crystal & symmetry & case & theory & remark & result \\
\hline
Ni3CuAl2 & Cmmm & V_{Al}^{0} center, calculated in a cell of 36 atoms & HISS & - & electronic density of states near the Fermi level (within about 0.4 eV) 0.279 states/eV per atom \\
La3VAlS7 & P6_3 & - & PBEsol & not the ground state; doubtful: the moment doesn't fit the electron count, so bands are partly filled on this k-mesh & electronic density of states near the Fermi level (within about 0.4 eV) 0.227 states/eV per atom; spin polarization P close to the Fermi level -49.22 %; largest atomic spin magnetic moment 1.608 μ_B \\
BaPdRhGe2 & I-4m2 & In_{Pd} center, substitution level 1/5 & r2SCAN & - & electronic density of states near the Fermi level (within about 0.4 eV) 0.579 states/eV per atom \\
TaMoS3Se & Pmc21 & - & HSE06+D3(BJ) & - & electronic density of states near the Fermi level (within about 0.4 eV) 0.287 states/eV per atom \\
χ-WCo3 & - & - & HSE12s & - & electronic density of states near the Fermi level (within about 0.4 eV) 0.400 states/eV per atom; spin polarization P close to the Fermi level -7.00 %; largest atomic spin magnetic moment 2.423 μ_B \\
Zr4InTe8 & R-3m & - & r²SCAN-L & - & electronic density of states near the Fermi level (within about 0.4 eV) 0.422 states/eV per atom \\
BaSr2AlO & Pmmm & - & PBEsol & - & electronic density of states near the Fermi level (within about 0.4 eV) 0.676 states/eV per atom \\
Cr31Sb & I-4m2 & - & LDA & - & electronic density of states near the Fermi level (within about 0.4 eV) 0.886 states/eV per atom \\